Simulation summary

[r²SCAN ΔSCF on HSE06 geometries] SiO2 on Si(001) under 1.5% biaxial compression, Si atom (bonded to 3 Si at 2.35 to 2.51 Å; 2.0 Å from the defect's centre; 6.2 Å into the Si from the interface) at a Si vacancy (charge 0; 7.7 Å into the Si from the interface) in a stack (remark: atoms' shifts narrowly missed their lab check; one small model of the interface; the frozen core made Si's shifts 12% too large in test molecules): Si 2p BE shift (zero at the mean line inside defect-free Si) = 0.12 eV